Calculated properties

Calculations on HfWC2 (space group R-3m) with GGA-PBE yield a density ρ of 14.12 g/cc, a decomposition energy ΔEd (compound minus competing phases) of 113 meV/atom, a cohesive energy per atom of 8.05 eV atom⁻¹ and an electronic DOS g(EF) of 0.28 per eV per atom.

Measurements on HgAl2S4 (I-4) find a density of 4.11 g/cm³ (tetragonal, chalcopyrite type, X-ray density). With r²SCAN+rVV10, we obtain for HgAl2S4 (space group I-4) a density ρ of 4.07 g/cc, a decomposition energy ΔEd (compound minus competing phases) of -17 meV/atom and a cohesive energy per atom of 3.92 eV atom⁻¹.

Calculations on Lu2 Mg1 Se4 (space group C2/m) with r²SCAN+rVV10 yield a density ρ of 6.60 g/cc and a cohesive energy per atom of 5.01 eV atom⁻¹.

With r²SCAN, we obtain for PbZnF6 (space group R-3) a density ρ of 5.81 g/cc, a decomposition energy ΔEd (compound minus competing phases) of -32 meV/atom and a cohesive energy per atom of 3.49 eV atom⁻¹.

Calculations on SrLuAgTe3 (space group Cmcm) with r²SCAN yield a density ρ of 6.84 g/cc, a decomposition energy ΔEd (compound minus competing phases) of 22 meV/atom and a cohesive energy per atom of 3.98 eV atom⁻¹.

Calculations on Br5 K2 Pd1 (space group P4/mmm) with r²SCAN+rVV10 yield a density ρ of 3.84 g/cc, a decomposition energy ΔEd (compound minus competing phases) of 25 meV/atom and a cohesive energy per atom of 2.89 eV atom⁻¹.

Calculations on VPO4·H2O (space group C2/c) with r²SCAN+rVV10 yield a density ρ of 3.17 g/cc, a decomposition energy ΔEd (compound minus competing phases) of -27 meV/atom and a cohesive energy per atom of 5.16 eV atom⁻¹.

Calculations on Hg1 Mn1 S2 (space group R3m) with r²SCAN yield a density ρ of 5.61 g/cc, a decomposition energy ΔEd (compound minus competing phases) of 36 meV/atom and a cohesive energy per atom of 3.04 eV atom⁻¹.